DFT results

scandium-doped wurtzite AlN (33.3% of cation sites) with dopants filling consecutive basal planes in turn, stress-free, Al32Sc16N48 cell / HSE06 / static permittivity perpendicular to c (at fixed strain) 9.50 / static permittivity along c (at fixed strain) 10.82
GaN (wurtzite), Sc content 25% of cation sites, (0001) film at +3% biaxial strain, one quasi-random Ga36Sc12N48 cell / PBEsol (remark: not checked against measurements) / static permittivity perpendicular to c (at fixed strain) 11.88 / static permittivity along c (at fixed strain) 15.34
ZnO (wurtzite), Mg content 33.3% of cation sites, (0001) film at -1% biaxial strain, one quasi-random Zn32Mg16O48 cell / PBEsol (remark: not checked against measurements) / static permittivity perpendicular to c (at fixed strain) 7.86 / static permittivity along c (at fixed strain) 8.74
wurtzite AlN with 16.7% Mg and 8.33% Ta on the cation sublattice, (0001) film at +1% biaxial strain, one quasi-random Al36Mg8Ta4N48 cell / r2SCAN (remark: not checked against measurements) / static permittivity perpendicular to c (at fixed strain) 8.68 / static permittivity along c (at fixed strain) 10.68
AlN (wurtzite), B content 4.17% of cation sites, (0001) film at 0% biaxial strain, one quasi-random Al46B2N48 cell / LDA (remark: not checked against measurements) / static permittivity perpendicular to c (at fixed strain) 8.23 / static permittivity along c (at fixed strain) 9.67
GaN (wurtzite), B content 16.7% of cation sites, (0001) film at -1% biaxial strain, one quasi-random Ga40B8N48 cell / LDA (remark: not checked against measurements) / static permittivity perpendicular to c (at fixed strain) 9.62 / static permittivity along c (at fixed strain) 12.14
wurtzite GaN with 2.08% Li and 4.17% Si on the cation sublattice, stress-free, one quasi-random Ga45Si2LiN48 cell / HSE06 (remark: not checked against measurements) / static permittivity perpendicular to c (at fixed strain) 9.33 / static permittivity along c (at fixed strain) 10.38
wurtzite ZnO with Y on 8.33% of the cation sites and compensating vacancies on 4.17% of the cation sites, stress-free, one quasi-random Zn42Y4O48 cell / HSE06 (remark: not checked against measurements) / static permittivity perpendicular to c (at fixed strain) 9.89 / static permittivity along c (at fixed strain) 12.95
wurtzite Al0.67Sc0.33N with La on 4.17% of the cation sites, stress-free, one quasi-random Al30Sc16La2N48 cell / LDA / static permittivity perpendicular to c (at fixed strain) 10.77 / static permittivity along c (at fixed strain) 15.16
wurtzite AlN with Er on 33.3% of the cation sites, stress-free, one quasi-random Al32Er16N48 cell / r2SCAN / static permittivity perpendicular to c (at fixed strain) 9.83 / static permittivity along c (at fixed strain) 12.87
wurtzite Al0.75Sc0.25N with Be on 18.8% of the cation sites and compensating vacancies on 6.25% of the N sites, stress-free, one quasi-random Al27Sc12Be9N45 cell / LDA / static permittivity perpendicular to c (at fixed strain) 9.81 / static permittivity along c (at fixed strain) 15.02
wurtzite-type Al<sub>0.75</sub>Sc<sub>0.25</sub>N containing 4.17 at.% substitutional phosphorus on an anion basis, stress-free, one quasi-random Al36Sc12P2N46 cell / r2SCAN+rVV10 / static permittivity perpendicular to c (at fixed strain) 9.59 / static permittivity along c (at fixed strain) 12.45
Al<sub>0.67</sub>Sc<sub>0.33</sub>N (wurtzite), Y content 8.33% of cation sites, (0001) film at -1% biaxial strain, one quasi-random Al28Sc16Y4N48 cell / PBEsol (remark: not checked against measurements) / static permittivity perpendicular to c (at fixed strain) 10.59 / static permittivity along c (at fixed strain) 14.24
wurtzite AlN with 8.33% Zn and 8.33% Zr on the cation sublattice, (0001) film at 0% biaxial strain, one quasi-random Al40Zn4Zr4N48 cell / PBEsol (remark: not checked against measurements) / static permittivity perpendicular to c (at fixed strain) 9.39 / static permittivity along c (at fixed strain) 12.59
Al<sub>0.83</sub>Sc<sub>0.17</sub>N (wurtzite), Lu content 4.17% of cation sites, stress-free, one quasi-random Al38Sc8Lu2N48 cell / LDA / static permittivity perpendicular to c (at fixed strain) 9.18 / static permittivity along c (at fixed strain) 11.65
wurtzite AlN with 8.33% Zn and 8.33% Sn on the cation sublattice, stress-free, one quasi-random Al40Zn4Sn4N48 cell / HSE06 / static permittivity perpendicular to c (at fixed strain) 8.34 / static permittivity along c (at fixed strain) 10.14
wurtzite AlN with substitutional Ca on 6.25% of cations, charge-compensated by N vacancies on 2.08% of the N sublattice, stress-free, one quasi-random Al45Ca3N47 cell / HSE06 / static permittivity perpendicular to c (at fixed strain) 8.23 / static permittivity along c (at fixed strain) 10.73
wurtzite GaN with 16.7% Zn and 16.7% Ti on the cation sublattice, (0001) film at 0% biaxial strain, one quasi-random Ga32Zn8Ti8N48 cell / r2SCAN+rVV10 (remark: not checked against measurements) / static permittivity perpendicular to c (at fixed strain) 11.36 / static permittivity along c (at fixed strain) 13.14
O-substituted wurtzite Ga<sub>0.75</sub>Sc<sub>0.25</sub>N (anion-site fraction 12.5%) with compensating cation vacancies (cation-site fraction 4.17%), stress-free, one quasi-random Ga34Sc12N42O6 cell / PBEsol (remark: not checked against measurements) / static permittivity perpendicular to c (at fixed strain) 10.49 / static permittivity along c (at fixed strain) 12.94
Al<sub>0.75</sub>Sc<sub>0.25</sub>N (wurtzite), Y content 16.7% of cation sites, (0001) film at +3% biaxial strain, one quasi-random Al28Sc12Y8N48 cell / PBEsol (remark: not checked against measurements) / static permittivity perpendicular to c (at fixed strain) 11.47 / static permittivity along c (at fixed strain) 19.65
wurtzite AlN with 25% Zn and 25% Sn on the cation sublattice, stress-free, one quasi-random Al24Zn12Sn12N48 cell / r2SCAN / static permittivity perpendicular to c (at fixed strain) 10.27 / static permittivity along c (at fixed strain) 11.76
wurtzite GaN with 8.33% Li and 8.33% Nb on the cation sublattice, stress-free, one quasi-random Ga40Li4Nb4N48 cell / r2SCAN (remark: not checked against measurements) / static permittivity perpendicular to c (at fixed strain) 11.22 / static permittivity along c (at fixed strain) 16.29
wurtzite AlN with 4.17% Be and 4.17% Ge on the cation sublattice, stress-free, one quasi-random Al44Be2Ge2N48 cell / r2SCAN / static permittivity perpendicular to c (at fixed strain) 8.00 / static permittivity along c (at fixed strain) 9.39
wurtzite AlN with 8.33% Zn and 8.33% Si on the cation sublattice, (0001) film at -3% biaxial strain, one quasi-random Al40Zn4Si4N48 cell / LDA (remark: not checked against measurements) / static permittivity perpendicular to c (at fixed strain) 8.05 / static permittivity along c (at fixed strain) 9.41